Formula & Symmetry & System & Method & Result \\
\hline
CoCrCl6 & - & sheet, +4% uniaxial strain along a shortest lattice vector, other dimensions held & DFT (PBEsol) & calculated electronic band gap 1.0 eV \\
rhombohedral LaYAl2O6 & R32, rhombohedral & -0.8% biaxial strain parallel to (0001) & DFT (PBEsol) & volume 10 Å³/atom \\
Al4Se3S & P3m1 & - & PET-MAD-S 1.6+D3(BJ) (machine-learned potential) & volume 24 Å³/atom \\
orthorhombic NaLuVO4 & Pbcm, orthorhombic & - & PBE+U & magnetic moment per atom 0.0 μB/atom \\
NaBiO3 & R3c & - & MACE-MPA-0+D3(BJ) (machine-learned potential) & lowest zone-center optical phonon frequency (negative if imaginary) 120.2 1/cm \\
orthorhombic AlBAs2 & I212121, orthorhombic & [001] axis strained uniaxially by -3% & LAK & reciprocal of the direction-averaged inverse hole effective mass 0.264 mₑ \\
Ti6Ni16Ge7 & Fm-3m & +2.4% biaxial strain in the (110) plane & PET-MAD-S 1.6 (machine-learned potential) & volume 13 Å³/atom \\
orthorhombic In2AlAsSb2 & Imm2, orthorhombic & - & DFT-LDA & volume 30 Å³/atom \\
LiInS2 & I-42d & on the lattice of LiInSe2 & PBE+D3(BJ) & reciprocal of the direction-averaged inverse hole effective mass 0.655 mₑ \\
tetragonal GeSi3 & P-4m2, tetragonal & - & GFN1-xTB (tight binding) & modulus of rigidity (Hill average) 42.60 GPa; Young's modulus E in the Hill approximation 108.7 GPa; elastic stiffness constant C11 144.3 GPa; elastic stiffness constant C12 38.48 GPa; elastic stiffness constant C13 60.19 GPa; elastic stiffness constant C33 122.0 GPa \\
orthorhombic BC2P & P2221, orthorhombic & [100] axis strained uniaxially by -3.6% & DFT (PBE) & longest C bond length in the first coordination shell 1.832 Å; mean transverse normal strain 0.705 % \\
trigonal Hg2SSe & P3m1, trigonal & - & Stillinger-Weber (force field) & bulk modulus B0 59 GPa \\